Calculations on TiMnCu₄Al₂ (P4/mmm) with r²SCAN yield a Vzz(Ti) of -1.43 ×10²¹ V/m², a Ti quadrupolar asymmetry parameter ηQ of 0.00, an abs(CQ) for Ti of 8.54 MHz, a maximum titanium nuclear quadrupole resonance (NQR) frequency of 1.83 MHz, a Vzz(Mn) of 0.37 ×10²¹ V/m² and a Mn quadrupolar asymmetry parameter ηQ of 0.00.

Calculations on C26H28O2S4 (P-1) with r²SCAN+rVV10 yield a linear pressure coefficient of Eg of -59.5 meV/GPa, a computed volume deformation potential of the band gap aV of 0.71 eV, a computed hydrostatic deformation potential of the lowest direct gap (dE/d ln V) of 0.71 eV and a bulk modulus −V(∂P/∂V) of 12.0 GPa.

With r²SCAN+rVV10, we obtain for InCl (Cmcm) an electron effective mass along a of 0.34 m_0, an electron effective mass along c of 0.39 m_0 and an effective electron mass in the b direction of 0.41 m_0.

With r²SCAN, we obtain for Na₃Ag₃W₂O₆F₆ (R-3) a B/G of 3.88, a vl of 3.60 km/s, a transverse speed of sound of 1.58 km/s, an average sound speed v_avg of 1.78 km/s, a θ_Debye of 223 K and a minimum phonon thermal conductivity of 0.66 W/mK.

Calculations on MnCoSb (Fm-3m) with r²SCAN yield an antimony 5p occupation number per atom of 3.8 and a Sb 5p-band center vs. EF (occupied states) of -4.13 eV.

Calculations on Rh₅AuIn₄ (P4/mmm) with r²SCAN yield a bulk modulus B0 of 175 GPa.

Calculations on CsFeF3 (C2/c) with r²SCAN+U yield an average Bader volume per Cs atom of 30.2 Å^3, an average Bader volume per Fe atom of 9.8 Å^3 and an average Bader volume per F atom of 13.9 Å^3.

With r²SCAN+rVV10, we obtain for SrLa₂Te₃ (Immm) a stiffness coefficient c11 of 85.7 GPa, a stiffness coefficient c12 of 11.6 GPa, a stiffness coefficient c13 of 58.2 GPa, a stiffness coefficient c22 of 132 GPa, a stiffness coefficient c23 of 12.3 GPa and a stiffness coefficient c33 of 86.4 GPa.

Calculations on Rh₂TaIn (Pmmm) with r²SCAN yield a reflectivity (450 nm) of 46 %, a reflectivity (550 nm) of 49 %, a reflectivity (633 nm) of 48 % and a reflectivity (650 nm) of 49 %.

Calculations on SrPdIn3 (Pnma) with r²SCAN yield a ΔEf of -0.59 eV/atom.

With r²SCAN+U, we obtain for ZnMoF₅ (P2₁/c) a saturation magnetization of 0.37 T.

With r²SCAN, we obtain for BaMgCuSn₂ (I-4m2) a barium 5d density of states at the Fermi energy per eV per barium atom of 0.27, a copper 3d density of states at the Fermi energy per eV per copper atom of 0.10, a tin 5s density of states at the Fermi energy per eV per tin atom of 0.019 and a tin 5p density of states at the Fermi energy per eV per tin atom of 0.41.

Calculations on Ca₅Ga₆ (Cmmm) with r²SCAN yield a bulk modulus B0 of 35 GPa.

Calculations on Rb₃NpF₈ (I4/mmm) with r²SCAN yield a Np–F nearest-neighbor distance of 2.19 Å and a Rb–F nearest-neighbor distance of 2.83 Å.

With r²SCAN, we obtain for VRh₅Pt₆ (Immm) a mean V spin magnetic moment including the spin polarization it induces of 0.51 Bohr magnetons.

Calculations on SrFe2Rh3 (P6/mmm) with r²SCAN yield a mean Bader charge on strontium atoms of 1.38 e, a mean Bader charge on iron atoms of 0.46 e and a mean Bader charge on rhodium atoms of -0.77 e.